Calculated properties

Q: What does a fit to the RPA's screening (on r2SCAN's bands) give for CuPt-ordered GaAlAs2 [R3m]?
A: The inverse screening length is 1.19 Å⁻¹.

Task: estimate the r²SCAN result for Al$_4$NiBa [No. 51].
Answer: magnetic moment per atom 0.00 μ_B/atom

Q: What does r²SCAN give for MoNb$_3$(2 1 0) surface [No. 225]?
A: The vacuum work function is 3.94 eV.

Task: estimate the a photodiode's simulation (drift-diffusion, with HSE06's gap and AMSET on r2SCAN's bands) result for rhombohedral Al$_4$C$_3$ (remark: for evenly absorbed light, since the calculation absorbs none).
Answer: PD bandwidth 2.23 GHz and photocurrent density at saturation 560.6 A/cm²

Task: estimate the HSE06 result for Pt$_4$CsO$_8$ [No. 12] (remark: without scattering by spins).
Answer: HSE06 lattice thermal conductivity in the a direction at 300 K from the phonon BTE 27.60 W/m-K, κ$_L$ along b at 300 K (BTE, HSE06) 42.62 W/m-K, c-axis κ$_l$ at T = 300 K obtained by solving the BTE at the HSE06 level 5.55 W/m-K, average lattice thermal conductivity without isotope scattering at 300 K from the Boltzmann transport equation using HSE06 24.17 W/m-K and maximum directional lattice thermal conductivity κ$_{lat}$ at T = 300 K (BTE with HSE06 force constants) 42.62 W/m-K

Q: What does r²SCAN give for Sn$_2$K [No. 194]?
A: The resistivity ρ at 300 K is 41.8 μΩ·cm.

Task: estimate the r²SCAN result for the (110) surface of HfNi2Si3 [I4/mmm] (no spin).
Answer: specific surface energy 2.08 J/m^2

Task: estimate the r²SCAN result for C$_5$N$_4$ [No. 82].
Answer: V/N 6.0 A^3/atom

Task: estimate the r2SCAN+rVV10 result for ordered In$_{0.5}$Al$_{0.5}$N [No. 26].
Answer: ρ 5.55 g/cm³, formation energy ΔE$_{cp}$ relative to the most competing phases 36 meV per atom and E$_{coh}$ 4.87 eV atom⁻¹

Task: estimate the r2SCAN+rVV10 result for BiHgNa$_3$(0 1 0) surface [No. 11].
Answer: vacuum work function 3.27 eV

Q: What does r²SCAN give for Sn$_2$GaLiSe$_6$(0 1 0) surface [No. 9] (remark: perhaps lowered by a distortion)?
A: The specific surface energy is 0.43 J/m^2.

Q: What does r²SCAN give for columbite-type Nb$_2$CaO$_6$(0 1 0) surface?
A: The specific surface energy is 0.92 J/m^2.